DFT results

When B₅F₄H₂₀P₅ (P1, #1) is calculated with the Bethe-Salpeter equation (on r²SCAN's bands), the lowest singlet exciton binding energy from the Bethe–Salpeter equation is 1.732 eV, the energy of the first bright exciton relative to the lowest singlet exciton is 0.000 meV, the energy difference ΔE between the first non-dark singlet state and the lowest singlet state is 0.000 meV, the total oscillator strength of the first bright excitonic transition is 5.45 per nm³, the oscillator strength f of the lowest-energy bright exciton, maximized over light polarization is 16.4 per nm³ and the energy of the lowest singlet exciton relative to the lowest triplet is 506.0 meV. When FeH₆K₃Li (R3̄c, #167) is calculated with the Bethe-Salpeter equation (on r²SCAN's bands), the lowest singlet exciton binding energy from the Bethe–Salpeter equation is 1.879 eV, the energy of the first bright exciton relative to the lowest singlet exciton is 1277 meV, the energy difference ΔE between the first non-dark singlet state and the lowest singlet state is 1277 meV, the total oscillator strength of the first bright excitonic transition is 0.22 per nm³, the oscillator strength f of the lowest-energy bright exciton, maximized over light polarization is 0.7 per nm³ and the energy of the lowest singlet exciton relative to the lowest triplet is 497.9 meV. When Ca₃CoHf₅O₂₈SnTi₅Y (P1, #1) is calculated with the Bethe-Salpeter equation (on r²SCAN's bands), the lowest singlet exciton binding energy from the Bethe–Salpeter equation is 1.828 eV, the energy difference ΔE between the first non-dark singlet state and the lowest singlet state is 763 meV and the energy of the lowest singlet exciton relative to the lowest triplet is 677.0 meV. We ran the Bethe-Salpeter equation (on r²SCAN's bands) on scandium(III) selenite (P6₃/m, #176) and found that its lowest singlet exciton binding energy from the Bethe–Salpeter equation is 1.074 eV, its energy of the first bright exciton relative to the lowest singlet exciton is 78 meV and its energy difference ΔE between the first non-dark singlet state and the lowest singlet state is 78 meV. We ran the Bethe-Salpeter equation (on r²SCAN's bands) on AlF₁₂O₆RhScTa₃ (P3, #143) and found that its lowest singlet exciton binding energy from the Bethe–Salpeter equation is 4.210 eV, its energy of the lowest singlet exciton relative to the lowest triplet is 601.2 meV and its energy difference ΔE between the first non-dark singlet state and the lowest singlet state is 3305 meV. When BC₂ClF₁₂OS (P1, #1) (gap: G0W0) is calculated with the Bethe-Salpeter equation (on r²SCAN's bands), the lowest singlet exciton binding energy from the Bethe–Salpeter equation is 3.938 eV, the energy of the first bright exciton relative to the lowest singlet exciton is 0.000 meV, the energy difference ΔE between the first non-dark singlet state and the lowest singlet state is 0.000 meV, the total oscillator strength of the first bright excitonic transition is 0.34 per nm³, the oscillator strength f of the lowest-energy bright exciton, maximized over light polarization is 1.0 per nm³ and the energy of the lowest singlet exciton relative to the lowest triplet is 1516.0 meV. When Tl4CdNb2O8 (C2/m) is calculated with the Bethe-Salpeter equation (on r²SCAN's bands), the lowest singlet exciton binding energy from the Bethe–Salpeter equation is 0.405 eV and the energy difference ΔE between the first non-dark singlet state and the lowest singlet state is 0.000 meV. When Ge₂O₂PtRb₆S₆ (P1̄, #2) is calculated with the Bethe-Salpeter equation (on r²SCAN's bands), the lowest singlet exciton binding energy from the Bethe–Salpeter equation is 1.663 eV, the energy of the first bright exciton relative to the lowest singlet exciton is 1566 meV, the energy difference ΔE between the first non-dark singlet state and the lowest singlet state is 1276 meV and the energy of the lowest singlet exciton relative to the lowest triplet is 409.9 meV. We ran the Bethe-Salpeter equation (on r²SCAN's bands) on PbSiF6 (R-3m) and found that its lowest singlet exciton binding energy from the Bethe–Salpeter equation is 1.337 eV, its energy of the first bright exciton relative to the lowest singlet exciton is 0.000 meV, its energy difference ΔE between the first non-dark singlet state and the lowest singlet state is 0.000 meV, its total oscillator strength of the first bright excitonic transition is 16.12 per nm³, its oscillator strength f of the lowest-energy bright exciton, maximized over light polarization is 24.2 per nm³ and its energy of the lowest singlet exciton relative to the lowest triplet is 1002.3 meV. We ran the Bethe-Salpeter equation (on r²SCAN's bands) on K10Sn(PO4)4 (P1) (gap: G0W0) and found that its lowest singlet exciton binding energy from the Bethe–Salpeter equation is 1.469 eV, its energy of the first bright exciton relative to the lowest singlet exciton is 0.000 meV, its energy difference ΔE between the first non-dark singlet state and the lowest singlet state is 0.000 meV, its total oscillator strength of the first bright excitonic transition is 0.49 per nm³, its oscillator strength f of the lowest-energy bright exciton, maximized over light polarization is 1.5 per nm³ and its energy of the lowest singlet exciton relative to the lowest triplet is 1456.9 meV. We ran the Bethe-Salpeter equation (on r²SCAN's bands) on epsilon-molybdic anhydride and found that its lowest singlet exciton binding energy from the Bethe–Salpeter equation is 0.976 eV, its energy of the lowest singlet exciton relative to the lowest triplet is 247.7 meV, its oscillator strength f of the lowest-energy bright exciton, maximized over light polarization is 0.4 per nm³, its total oscillator strength of the first bright excitonic transition is 0.14 per nm³, its energy difference ΔE between the first non-dark singlet state and the lowest singlet state is 0.000 meV and its energy of the first bright exciton relative to the lowest singlet exciton is 0.000 meV. We ran the Bethe-Salpeter equation (on r²SCAN's bands) on Li2MgTaNb3O8 (R-3m) (gap: G0W0) and found that its lowest singlet exciton binding energy from the Bethe–Salpeter equation is 0.224 eV, its energy of the first bright exciton relative to the lowest singlet is 4.0 meV, its energy difference ΔE between the first non-dark singlet state and the lowest singlet state is 4 meV, its total oscillator strength of the first bright excitonic transition is 1.85 per nm³ and its oscillator strength f of the lowest-energy bright exciton, maximized over light polarization is 2.8 per nm³. We ran the Bethe-Salpeter equation (on r²SCAN's bands) on sodium cadmium orthophosphate (Pnma, #62) (gap: G0W0) and found that its lowest singlet exciton binding energy from the Bethe–Salpeter equation is 0.723 eV, its energy difference ΔE between the first non-dark singlet state and the lowest singlet state is 503 meV and its energy of the lowest singlet exciton relative to the lowest triplet is 91.6 meV. When AuCsI₂ (P6₃/mmc, #194) is calculated with the Bethe-Salpeter equation (on r²SCAN's bands), the lowest singlet exciton binding energy from the Bethe–Salpeter equation is 0.589 eV, the energy of the lowest singlet exciton relative to the lowest triplet is 186.5 meV and the energy difference ΔE between the first non-dark singlet state and the lowest singlet state is 589 meV. When ferroelectric sodium nitrite (gap: G0W0) is calculated with the Bethe-Salpeter equation (on r²SCAN's bands), the lowest singlet exciton binding energy from the Bethe–Salpeter equation is 4.425 eV, the energy of the first bright exciton relative to the lowest singlet exciton is 2854 meV, the energy difference ΔE between the first non-dark singlet state and the lowest singlet state is 0.000 meV, the total oscillator strength of the first bright excitonic transition is 0.22 per nm³, the oscillator strength f of the lowest-energy bright exciton, maximized over light polarization is 0.7 per nm³ and the energy of the lowest singlet exciton relative to the lowest triplet is 1071.0 meV. We ran the Bethe-Salpeter equation (on r²SCAN's bands) on B₄F₄H₁₆P₄ (P1, #1) and found that its lowest singlet exciton binding energy from the Bethe–Salpeter equation is 1.616 eV, its energy of the lowest singlet exciton relative to the lowest triplet is 598.8 meV, its oscillator strength f of the lowest-energy bright exciton, maximized over light polarization is 12.7 per nm³, its total oscillator strength of the first bright excitonic transition is 4.22 per nm³, its energy difference ΔE between the first non-dark singlet state and the lowest singlet state is 0.000 meV and its energy of the first bright exciton relative to the lowest singlet exciton is 0.000 meV. When germanium(IV) selenide (I4₁/acd, #142) is calculated with the Bethe-Salpeter equation (on r²SCAN's bands), the lowest singlet exciton binding energy from the Bethe–Salpeter equation is 0.454 eV, the energy of the first bright exciton relative to the lowest singlet exciton is 449 meV, the energy difference ΔE between the first non-dark singlet state and the lowest singlet state is 246 meV and the energy of the lowest singlet exciton relative to the lowest triplet is 237.2 meV. We ran the Bethe-Salpeter equation (on r²SCAN's bands) on B₂C₄ClF₂₇OSSi (P1, #1) (gap: G0W0) and found that its lowest singlet exciton binding energy from the Bethe–Salpeter equation is 4.084 eV, its energy of the first bright exciton relative to the lowest singlet exciton is 0.000 meV, its energy difference ΔE between the first non-dark singlet state and the lowest singlet state is 0.000 meV, its total oscillator strength of the first bright excitonic transition is 0.12 per nm³, its oscillator strength f of the lowest-energy bright exciton, maximized over light polarization is 0.4 per nm³ and its energy of the lowest singlet exciton relative to the lowest triplet is 1570.0 meV. We ran the Bethe-Salpeter equation (on r²SCAN's bands) on Hf(SeO3)2 (P-3) and found that its lowest singlet exciton binding energy from the Bethe–Salpeter equation is 1.064 eV, its energy of the first bright exciton relative to the lowest singlet exciton is 0.000 meV, its energy difference ΔE between the first non-dark singlet state and the lowest singlet state is 0.000 meV, its total oscillator strength of the first bright excitonic transition is 4.69 per nm³, its oscillator strength f of the lowest-energy bright exciton, maximized over light polarization is 7.0 per nm³ and its energy of the lowest singlet exciton relative to the lowest triplet is 680.5 meV. When CsIO3 (R3m) is calculated with the Bethe-Salpeter equation (on r²SCAN's bands), the lowest singlet exciton binding energy from the Bethe–Salpeter equation is 0.597 eV, the energy of the first bright exciton relative to the lowest singlet exciton is 0.000 meV, the energy difference ΔE between the first non-dark singlet state and the lowest singlet state is 0.000 meV, the total oscillator strength of the first bright excitonic transition is 1.82 per nm³, the oscillator strength f of the lowest-energy bright exciton, maximized over light polarization is 2.7 per nm³ and the energy of the lowest singlet exciton relative to the lowest triplet is 476.7 meV. We ran the Bethe-Salpeter equation (on r²SCAN's bands) on CuF₆GaLi₂ (Pnnm, #58) and found that its lowest singlet exciton binding energy from the Bethe–Salpeter equation is 1.804 eV, its energy of the first bright exciton relative to the lowest singlet exciton is 1314 meV, its energy difference ΔE between the first non-dark singlet state and the lowest singlet state is 1293 meV and its energy of the lowest singlet exciton relative to the lowest triplet is 834.8 meV. We ran the Bethe-Salpeter equation (on r²SCAN's bands) on Cl₆SbY (R3̄, #148) and found that its lowest singlet exciton binding energy from the Bethe–Salpeter equation is 0.609 eV, its energy of the first bright exciton relative to the lowest singlet exciton is 0.000 meV, its energy difference ΔE between the first non-dark singlet state and the lowest singlet state is 0.000 meV, its total oscillator strength of the first bright excitonic transition is 4.39 per nm³, its oscillator strength f of the lowest-energy bright exciton, maximized over light polarization is 6.6 per nm³ and its energy of the lowest singlet exciton relative to the lowest triplet is 690.8 meV. When F₃Sn (P4₂/mcm, #132) is calculated with the Bethe-Salpeter equation (on r²SCAN's bands), the lowest singlet exciton binding energy from the Bethe–Salpeter equation is 0.593 eV and the energy difference ΔE between the first non-dark singlet state and the lowest singlet state is 281 meV. We ran the Bethe-Salpeter equation (on r²SCAN's bands) on Rb₂Se₃Th (C2/m, #12) and found that its lowest singlet exciton binding energy from the Bethe–Salpeter equation is 0.586 eV, its energy of the first bright exciton relative to the lowest singlet exciton is 0.000 meV, its energy difference ΔE between the first non-dark singlet state and the lowest singlet state is 0.000 meV, its total oscillator strength of the first bright excitonic transition is 0.30 per nm³, its oscillator strength f of the lowest-energy bright exciton, maximized over light polarization is 0.9 per nm³ and its energy of the lowest singlet exciton relative to the lowest triplet is 233.3 meV.